{"formula": "BP1−xAsx (x = 0.631)", "sg": "No. 216", "case": "random mixed crystal", "xc": "HSE06", "calculated band gap with spin-orbit coupling [eV]": 1.81, "calculated gap bowing [eV]": 0.11}
{"formula": "(LaxLu1−x)2O3 (x = 0.375)", "sg": "No. 206", "case": "random mixed crystal", "xc": "HSE06", "calculated band gap with spin-orbit coupling [eV]": 4.86}
{"formula": "Ag1.5Cu0.5CdSiS4", "sg": "Pmn21", "case": "random alloy", "xc": "HSE06", "calculated band gap with spin-orbit coupling [eV]": 2.20, "calculated gap bowing [eV]": 0.17}
{"formula": "CuAl0.5In0.5Se2", "sg": "I-42d", "case": "random alloy", "xc": "HSE06", "calculated band gap with spin-orbit coupling [eV]": 1.35, "calculated gap bowing [eV]": 0.55}